{"formula": "PAsO4", "sg": "Pnma, no. 62", "case": "-2% isotropic strain within the (100) plane", "xc": "HSE06@PBE", "computed direct band gap [eV]": 6.540}
{"formula": "GeSi5", "sg": "C2/m, no. 12", "xc": "DFT (LDA)", "computed direct band gap [eV]": 0.342}